Simulation summary

* aluminum at the coincidence-lattice interface of copper (111) with the tantalum-terminated (0001) face of WC-type TaN, solute at the most stable interstitial site, one per 0.66 nm², 4:3 coincidence cell, 30° rotation, TaN strained by -0.6% and -0.6%: r2SCAN (remark: not checked against measurements; an idealized interface, with no sites tried inside the TaN) dopant or impurity segregation energy, bulk Cu substitutional site as zero (negative if trapped) 0.69 eV
* AbA BcB-stacked Janus bilayer MoSSe (S-Mo-Se/Se-Mo-S), stacking notation starts at the bottom, capitals mark anions: rev-vdW-DF2 with spin-orbit coupling (remark: not checked against measurements) splitting between the two highest valence bands at K 48 meV, atom-averaged electrostatic potential of the upper layer minus that of the lower layer -37.1 mV
* first transition state in the aqueous cleavage of the Si-O bond of Si(OCH2CH3)3-OCH2CH3 by acid hydrolysis with H3O⁺, 3 further explicit waters, etchant at 1 mol/L, associative path; at this point: Si-O forms and H transfer: ωB97M-V/SMD//B3LYP-D4 Si–O(leaving group) Wiberg bond index 0.49, IAO charge on the central Si atom 1.87 e, net atomic charge of the leaving O from IAO population analysis -0.57 e, Wiberg bond index of the forming Si–O bond 0.21
* CH3CH2CH2* dissociation into CH3CHCH2* and H* on the Si-terminated C49-TiSi2(021) surface (a < c < b): RPBE//rev-vdW-DF2 activation barrier relative to the adsorbed reactant 1.77 eV
* polar orthorhombic (Pca21) Hf0.5Zr0.5O2 with Gd on 6.25% of the cation sites and compensating vacancies on 1.56% of the O sites, clamped to the polar phase's (111) plane at -3% biaxial strain, in its own lowest orientation, one quasi-random Hf15Zr15Gd2O63 cell: r2SCAN+rVV10 mean net Bader charge of Gd 2.19 e, mean net Bader charge of Hf 2.72 e, mean net Bader charge of Zr 2.68 e, mean net Bader charge of O -1.35 e
* aqueous [As(C3H3O4)(OH)2], trigonal pyramidal, singlet, ligand bound by 1 carboxyl O, protonated at carboxyl O; ligand, in any protonation state: malonate: B3LYP-D4/C-PCM with 12 explicit outer waters average As–O(carboxyl) bond length 1.951 angstrom, mean As–O(hydroxo) distance 1.779 angstrom, number of H-bonds donated by the solute to the outer waters 2, count of accepted hydrogen bonds from outer-sphere water 3
* unsupported (001) slab of rutile TiO2 (space group P42/mnm) containing 10 cation layers, 2×2 lateral supercell (A = 84 Å²), top and bottom surfaces each carrying 4 NH3: r2SCAN on r2SCAN+rVV10 geometries (remark: not checked against measurements; sensitive to the arrangement of H) size of the vacuum-level shift from one face to the other 0.01 eV
* zinc-blende GeSi, H_i, ordered structure, +1 charge state, defect concentration 1×10²⁰ cm⁻³, electron-phonon scattering neglected: r2SCAN + T-matrix and Boltzmann transport (remark: this method missed its lab check on dopants that give free carriers; the real, disordered material conducts heat much less well; rough, as an atom is too loosely held to be harmonic) lattice thermal conductivity κL at room temperature for a boundary mean free path of 20 nm 9.11 W/(m·K), lattice thermal conductivity κL at room temperature for a boundary mean free path of 100 nm 22.0 W/(m·K), lattice thermal conductivity κL at room temperature for a boundary mean free path of 1000 nm 47.7 W/(m·K)
* tetragonal dihafnium silicide (Hf2Si) in I4/mcm, V_Si: r2SCAN + dilute-defect thermodynamics with r2SCAN vibrations (remark: this method missed its lab check on diffusion in compounds) log10 of the equilibrium defect concentration per lattice site at 400 °C in the stoichiometric crystal -19.3, lg cd at thermal equilibrium, 400 °C, +0.2 at.% Hf off stoichiometry, cd per lattice site -3.3, lg cd at thermal equilibrium, 400 °C, +0.2 at.% Si off stoichiometry, cd per lattice site -30.5
* CH3OH* + Br* → CH3O* + HBr* on Mo(110) predosed to 5.3 Br per nm², 1.12 nm² surface supercell: harmonic transition-state theory on r2SCAN+rVV10//rev-vdW-DF2 (remark: the same calculation in rev-vdW-DF2 missed its lab check on clean surfaces' barriers; the layer rearranges into a higher form than its reference, and a lower one may exist) 200 °C forward rate constant per site at unit coverages, log10(k/s⁻¹) -1.4, 300 °C forward rate constant per site at unit coverages, log10(k/s⁻¹) 1.0, 400 °C forward rate constant per site at unit coverages, log10(k/s⁻¹) 2.8, log10(k_rev/s⁻¹) at 300 °C, per site at unit coverages 7.9
* gas-phase dissociative electron attachment e⁻ + TeMe2 → TeMe + CH3⁻: PBE0-D3(BJ)//ωB97X-D3(BJ) (remark: not checked against measurements) 0 K thermochemical threshold energy 2.27 eV
* gaseous FeCl3: PBE0-D3(BJ) dipole moment 0.00 D, HOMO level -9.17 eV, calculated E_gap (HOMO-LUMO) 4.22 eV, zero-point vibrational energy 9.7 kJ/mol, S° at T = 298 K 342 J/(mol K), ω of the strongest IR band (harmonic) 475 cm^-1